Computed values

AM05 predicts that the (010) facet of Pt1 Se1 Te1 (P2$_1$/m, No. 11) (7.8 Å thin film) (remark: doubtful: it includes the strain energy of another functional's geometry) has a surface energy γ of 0.94 J m-2. r2SCAN+D3(BJ) gives a 2D sheet of I1 Si2 Te2 (P$\bar{1}$, No. 2) (1 monolayer) a CBM depth below vacuum of 3.40 eV. DFT (PBEsol) predicts that Mn substituting for Zn (site 2 of 3) in Cd3Zn3Se2Te4 (P3m1) (1 in 9) has a calculated energy separation between the highest filled and lowest empty states of 0.094 eV and a calculated widest DOS gap near the Fermi level E$_F$ of 0.255 eV. DFT (PBEsol) predicts that a neutral Mo vacancy (site 2 of 4) in Ag1 Mo7 (C2/m, No. 12) (Ag-rich case, periodic cell with 32 atoms) has a formation enthalpy of 2.37 eV. HSEsol gives P substituting for N (next to 6 Nb) in N3 Nb2 Ti1 (P$\bar{6}$m2, No. 187) (1 out of 12) a mean density of states in a window of roughly ±0.4 eV centred on E$_F$ of 0.305 states/eV per atom. HSE06 hybrid DFT gives C2 Sn2 Ta3 Ti1 (P3m1, No. 156) (remark: doubtful: it includes the strain energy of another functional's geometry) a formation energy per atom of -0.55 eV atom⁻¹. revM06 gives Ge1 S1 Sb4 Te6 (P$\bar{3}$m1, No. 164) a calculated widest DOS gap near the Fermi level E$_F$ of 1.515 eV and a calculated energy separation between the highest filled and lowest empty states of 1.515 eV. DFT-LDA predicts that the (110) facet of Cu1 Ni1 Rh1 Zn1 (F$\bar{4}$3m, No. 216) (8.2 Å thin film) has a net magnetic moment μ of 0.13 μ_B/atom. HSE06 hybrid DFT predicts that the (100) facet of B2 Co1 La1 Ru1 (I$\bar{4}$m2, No. 119) (7.5 Å thin film) has a work function of 3.95 eV. HSE06 hybrid DFT predicts that Ga1 Y3 Zn2 (P4/mmm, No. 123) (remark: doubtful: it includes the strain energy of another functional's geometry) has a formation energy per atom of -0.50 eV atom⁻¹. DFT-LDA predicts that MgZnSi2Sb2As2 (C2) has an orientationally averaged effective hole mass (harmonic average) of 0.145 m0 and a mixing energy relative to MgSiSbAs and ZnSiSbAs in the I212121 structure of 9.875 meV per atom. PET-OMat-S (machine-learned potential) predicts that Cd2 S1 Te3 Zn2 (Cmm2, No. 35) has a formation energy per atom of -0.49 eV atom⁻¹. OFR2 gives Te substituting for S in NbWSSe3 (Pmn21) (1 in 4) a mean density of states in a window of roughly ±0.4 eV centred on E$_F$ of 0.442 states/eV per atom. DFT (PBEsol) predicts that In4GaAs5 (R3m) has a Voigt–Reuss–Hill shear modulus of 27.89 GPa, a VRH Young's modulus of 72.01 GPa, an elastic modulus C$_{11}$ of 98.86 GPa, an elastic modulus C$_{12}$ of 38.77 GPa, an elastic modulus C$_{13}$ of 32.94 GPa and an elastic modulus C$_{33}$ of 109.4 GPa. DFT (PBEsol) predicts that the (11$\bar{2}$0) facet of Ag1 La1 Pb1 (P6$_3$mc, No. 186) (4.9 Å thin film) has a CBM depth below vacuum of 3.71 eV. r2SCAN+SOC predicts that the (100) facet of P1 Sc1 Sr1 (P4/nmm, No. 129) (22.9 Å thin film) has a surface energy γ of 0.85 J m-2. HSE06 hybrid DFT gives Ag1 Ca2 Ga6 Sn1 (C222, No. 21) a mean density of states in a window of roughly ±0.4 eV centred on E$_F$ of 0.192 states/eV per atom. HSE06 hybrid DFT gives Ru substituting for Co (next to 6 Co, 2 Ir and 4 W) in Co2 Ir1 W1 (Ama2, No. 40) (1 out of 16) a mean density of states in a window of roughly ±0.4 eV centred on E$_F$ of 0.345 states/eV per atom, a spin polarization near E$_F$ of 20.75 %, a total spin moment per cell of 17.09 Bohr magnetons and a maximum local spin moment of 1.747 Bohr magnetons. r2SCAN meta-GGA predicts that Ru2CoCuAl2 (P4/mmm) has a formation energy per atom of -0.24 eV atom⁻¹. revTPSS predicts that ordered Cs$_{0.5}$Rb$_{0.5}$Au (Amm2, No. 38) (remark: doubtful: it includes the strain energy of another functional's geometry) has a formation energy per atom of -0.08 eV atom⁻¹. BEEF-vdW gives Ca substituting for Y (next to 1 Ni and 6 Pt) in Ni1 Pt2 Y3 (P2$_1$/m, No. 11) (1 out of 12) (remark: doubtful: it includes the strain energy of another functional's geometry) a substitutional energy of 0.71 eV. r2SCAN+rVV10 predicts that As substituting for Mn in B2 NiMn (Pm$\bar{3}$m, No. 221) (1 out of 16) (remark: doubtful: it includes the strain energy of another functional's geometry) has a substitutional energy of 0.73 eV. r2SCAN+SOC predicts that Ba2 Pd1 Sr1 (Immm, No. 71) has a mean density of states in a window of roughly ±0.2 eV centred on E$_F$ of 0.625 states/eV per atom. r2SCAN+D3(BJ) predicts that Br6 Sn1 Zr1 (C2/m, No. 12) has a lattice parameter along the a axis of 6.970 Å, a b lattice parameter of 11.52 Å and a c of 6.887 Å.